First-principles data

crystal	space group	case	functional	remark	result
α-cristobalite SiO₂(101) with 4.9 NH₂ per nm²	-	etch step (*O)SiF3 + H2O(g) → *OH + SiF3(OH)(g) (H2O breaking the last Si-O back bond; once the site has reacted with 2 HF), 1.63 nm² surface cell	r²SCAN+rVV10	this method missed its lab check on barriers; the surface is metastable, as it has a lower form	reaction barrier measured from the adsorbed initial state 1.25 eV; energy of the transition state with respect to the infinitely separated reactants 0.62 eV; transition-state energy relative to the adsorbed products 0.96 eV; overall energy barrier (largest increase from any state to a subsequent one, including desorption) 1.25 eV
diffusion of the interstitial N along the coincidence interface of RuAl(110) with Ta-terminated WC-type TaN(0001)	-	6:10 coincidence cell, rotation angle 24.7°, TaN strained by 1.6% and -0.5%	r2SCAN	this method missed its lab check; an idealized interface	defect formation energy at the boundary minus that of the same defect in bulk RuAl -1.54 eV
fluorinated monoclinic ZrO2(-111), with 18.0 F per nm²	-	ligand transfer F* + SiBr4 → Br* + SiFBr3, which hands Br to a top Zr atom (originally bonded to 5 F and 3 O), 1.33 nm² cell	RPBE//r²SCAN+rVV10	not checked against measurements; the product has a lower form; the starting site has a lower form; the surface is metastable, as it has a lower form	ΔEr from isolated reactants to desorbed products 1.10 eV; desorption energy of the product molecule -0.34 eV
4H-SiC	P63mc	Mg on Si's site next to P on C's site, 4H polytype, charge -1, on the C site with 4 Si at 1.89 Å and the Si site with 4 C at 1.88 to 1.89 Å	r2SCAN	-	average net Bader charge of 2 carbon atoms at a distance of 2.4 Å from the defect centre -2.75 e; C Bader charge (one atom, 2.5 Å from the defect center) -2.75 e; average net Bader charge of 3 silicon atoms at a distance of 2.8 Å from the defect centre 2.65 e; average net Bader charge of 3 silicon atoms at a distance of 3.2 Å from the defect centre 2.76 e; average net Bader charge of 2 carbon atoms at a distance of 3.4 Å from the defect centre -2.74 e; average net Bader charge of 3 silicon atoms at a distance of 3.7 Å from the defect centre 2.73 e
dissociation step *SiCl₂N(CH₃)₂ → *N(CH₃)₂ + *SiCl₂ on the (0001) facet of Ti₅Si₃ terminated by both Si and Ti	-	-	rev-vdW-DF2	this method missed its lab check; the program warned about an electronic state	forward activation barrier from the adsorbed reactant 1.38 eV
C on N's site with added H near the interface of Si3N4 on the polar faces of GaN	-	at a depth of 1.4 Å in GaN, measured from interface 1 between its Ga face (0001) and Si₃N₄	HISS	one site in one model; its depth differs with its charge; not checked against measurements	energy of reaction for passivation, with the atomic chemical potential fixed by H₂ molecules and EF at the centre of the GaN band gap (negative if energy is released) -1.61 eV
bulk LaCl3	P63/m	etch reaction LaCl3(s) + HNMe2(g) → LaCl2(NMe2)(g) + HCl(g)	r²SCAN+rVV10	-	overall reaction energy, normalised to the number of atoms removed 4.75 eV
amorphous In-Ga-Zn oxide (In:Ga:Zn = 3:1:1)	-	O atom (neighbours Ga at 1.85 Å (which has 3 O), Ga at 1.89 Å (4 O), In at 2.24 Å (4 O); 2.6 Å from the defect) at an O vacancy with one H 3.0 Å away (charge 0; as H on metal; the missing O was bonded to 2 In, 1 Ga and 1 Zn; the metals nearest to the vacant site are In at 2.0 Å, In at 2.1 Å, In at 2.5 Å, Zn at 2.6 Å and Ga at 3.2 Å)	HSE06 on r²SCAN geometries	not checked against measurements; a learned potential made the glass; this form is never the stable one in HSE06	¹⁷O isotropic hyperfine coupling constant -51.8 MHz; ¹⁷O hyperfine tensor eigenvalue closest to zero -42.9 MHz; ¹⁷O hyperfine tensor eigenvalue of second-largest magnitude -43.6 MHz; ¹⁷O hyperfine principal value (largest in magnitude) -68.9 MHz
a-InZnO (In:Zn = 1:5)	-	Zn atom (neighbours O at 1.93, 2.00 and 2.07 Å; H at 1.62 Å; nearest metal Zn at 2.57 Å; 1.62 Å from the defect) at an O vacancy holding one H (charge +1; as H on metal; the missing O was bonded to 4 Zn; nearest metals Zn at 1.9 Å, Zn at 2.0 Å, Zn at 2.1 Å, Zn at 3.1 Å and Zn at 3.1 Å)	r²SCAN ΔSCF	not checked against measurements; a learned potential made the glass; without the cell's charged background, about 0.2 eV higher per unit of positive charge	Zn 2p XPS binding energy shift vs. the mean over Zn atoms in the defect-free film 0.47 eV
a-GaZnO (Ga:Zn = 5:1)	-	O atom (bonded to 2 Ga and 1 Zn; 3.94 Å from the defect) at interstitial H (charge -1; as a hydroxyl; nearest metals Ga at 2.4 Å, Ga at 2.6 Å, Ga at 2.7 Å, Zn at 3.0 Å and Ga at 3.2 Å)	r2SCAN	not checked against measurements; a learned potential made the glass; metals trap two of the electrons; without the cell's charged background, about 0.2 eV higher per unit of positive charge; with the core hole its sign may differ	initial-state O 1s core-level binding energy shift relative to the O average in the defect-free film -0.43 eV; initial-state ΔBE(O 1s) vs. the same atom without the defect -0.35 eV
(CH₃)₂NNH₂* → N(CH₃)₂* + NH₂* on the Rh(111) surface with 1.9 (Cp) nm⁻² preadsorbed	-	surface cell area 1.57 nm²	optB88-vdW//rev-vdW-DF2	the same calculation in rev-vdW-DF2 missed its lab check on clean surfaces' barriers; any barrier to entering the layer is left out	transition-state level on the energy profile, with the gas-phase reactant as zero -1.05 eV
β-Ga₂O₃, clean (010) surface	-	ordered monolayer of the alcohol C12H26O (R-OH → RO* + H*, R = dodecyl, H* on a surface anion), molecules packed at 1.46 per nm², 1 to a cell	optB88-vdW on rev-vdW-DF2 geometries	this kind of calculation missed its lab check; such changes were mostly too negative; includes a rearrangement of the surface	change in work function after coating, taken as the vacuum-level step with band bending neglected -0.14 eV
InF₃(011̄2)	-	ligand transfer F* + AlCl(CH3)2 → CH3* + AlFCl(CH3), which hands CH3 to a top In atom (originally bonded to 6 F; already with 1 CH3 in place of as many F), 1.17 nm² surface cell	r²SCAN+rVV10	-	Bader charge of the reacting F atom at the transition state -0.76 e; Bader charge of the reacting Al atom at the transition state 2.47 e; Bader charge of the reacting C atom at the transition state -0.79 e
ZrC	Fm3̄m, cubic	F at an interstitial site (Fᵢ), alternative low-energy site, F kicks out a host C atom and occupies its site, coordinated by 6 Zr and 1 C, 0.21 Å from the nearest ideal C position, with host C displaced off-lattice	r2SCAN	-	energy quantum of the softest of the three localised fluorine vibrations with the host held fixed 30 meV; ħω_2 of F in the frozen host (ω1 ≤ ω2 ≤ ω3) 31 meV; highest vibrational mode energy ħω of F (host atoms fixed) 40 meV
beta-Si3N4	P63/m	Si on N's site next to Ti on Si's site, charge 0, spin 1/2, on the N site with 3 Si at a mean 1.73 Å, about Cs symmetry, nucleus: Si with 3 N at 1.85 to 1.99 Å, part of the defect, 2.64 Å from the atom with the most spin	r²SCAN on HSE06 geometries	the isotropic part lacks core polarization	²⁹Si Fermi contact term 5.16 MHz; axial component b of the ²⁹Si hyperfine tensor (A∥ = a + 2b) -2.77 MHz
reaction SiCl* → Cl* + Si* on Si-terminated NiSi2(111) precovered with 15.6 Si per nm²	-	surface cell area 1.15 nm²	optB88-vdW//rev-vdW-DF2	not checked against measurements; the surface itself rearranges	ΔEr (each adsorbed species calculated separately) 0.19 eV
cubic In₂O₃	-	Sc at the In position (Sc(In)), C2 site of the In sublattice, net charge +2, 1x10^20 defects per cm^3, ignoring scattering by free electrons and holes	r²SCAN + T-matrix and Boltzmann transport	this method missed its lab check on dopants that give free carriers	κL (300 K, defect mass perturbation only) 13.0 W/m-K
TaC	Fm3̄m, cubic	[111] tensile deformation with full transverse and shear relaxation	r2SCAN	past the first instability in r2SCAN	transverse strain ε⊥ orthogonal to [11̄0] and the load under an applied tensile strain of 12.5% -2.7 %; transverse strain ε⊥ orthogonal to [11̄0] and the load under an applied tensile strain of 15% -3.0 %; transverse strain ε⊥ orthogonal to [11̄0] and the load under an applied tensile strain of 17.5% -3.4 %; transverse strain ε⊥ orthogonal to [11̄0] and the load under an applied tensile strain of 20% -3.8 %; transverse strain ε⊥ orthogonal to [11̄0] and the load under an applied tensile strain of 22.5% -4.2 %; transverse strain ε⊥ orthogonal to [11̄0] and the load under an applied tensile strain of 25% -4.5 %
InGaZnO₄ in a low-density amorphous state at 5.53 g/cm³	-	Ga atom (bonded to 4 O; 3.51 Å from the defect) at two interstitial H from a split H2 (charge 0; as one H on metal and a hydroxyl; the metals nearest to either H are Zn at 1.6 Å, Ga at 2.4 Å, Zn at 2.5 Å, Ga at 2.6 Å and Zn at 2.7 Å)	HSE06 on r²SCAN geometries	such values missed their lab check; a learned potential made the glass	nuclear quadrupole coupling constant C_Q of ⁷¹Ga 19.1 MHz
gold (100) surface, bare before adsorption, with 8.9 × 10¹⁴ F atoms/cm² adsorbed	-	1.34 nm² surface cell	r²SCAN+rVV10	a rebuilt layer, which a real surface needn't reach	number of broken back bonds per cell 18
layered Ruddlesden-Popper perovskite Ba₄Zr₃O₁₀	-	(001) film at +2% biaxial strain, space group Cmce	PBEsol	not checked against measurements; its symmetry isn't settled	minimum Γ-point optical phonon wavenumber (34-atom cell, without LO/TO splitting) 21 cm^-1; frequency of the hardest optical Γ mode in the 34-atom cell with no LO-TO correction 746 cm^-1
aqueous cleavage of the Si-O bond of SiF-O at a corner of the cube Si8O12, whose other corners bear H (a cluster model of SiO2) by water (helped by H3PO4)	-	3 extra explicit H2O, [etchant] = 1 M, associative pathway	ωB97M-V/SMD//B3LYP-D4	this method missed its lab check	in vacuo electronic energy contribution to the free energy of activation at 25 °C -4.6 kJ mol⁻¹; continuum solvation correction ΔΔG_solv to the free-energy barrier at 25 °C 20.1 kJ mol⁻¹; ZPE correction to the activation free energy at 25 °C -1.7 kJ mol⁻¹; thermal enthalpy contribution to the Gibbs free energy of activation at 25 °C -3.7 kJ mol⁻¹; −TΔS contribution to ΔG‡ at 25 °C 66.5 kJ mol⁻¹
amorphous In-Ga-Zn oxide (In:Ga:Zn = 5:1:6)	-	Zn atom (bonded to 4 O; 3.50 Å from the defect) at an O vacancy (charge +2; the missing O was bonded to 1 In and 2 Zn; nearest metals In at 2.2 Å, Zn at 2.7 Å, Zn at 2.8 Å, Zn at 2.8 Å and Zn at 3.0 Å)	r2SCAN	not checked against measurements; a learned potential made the glass; includes a lasting rearrangement of the glass; without the cell's charged background, about 0.2 eV higher per unit of positive charge; with the core hole its sign may differ	initial-state Zn 1s core-level binding energy shift relative to the Zn average in the defect-free film 0.10 eV; initial-state ΔBE(Zn 1s) vs. the same atom without the defect 0.14 eV
antipolar orthorhombic Pbca HfO₂ with cation fractions of 6.25% calcium and 12.5% tantalum	-	no applied stress, one SQS realization with cell contents Hf₂₆Ta₄Ca₂O₆₄	r2SCAN	not checked against measurements	smallest pseudocubic lattice constant 5.006 Å; intermediate pseudocubic lattice parameter 5.069 Å; largest pseudocubic lattice parameter 5.230 Å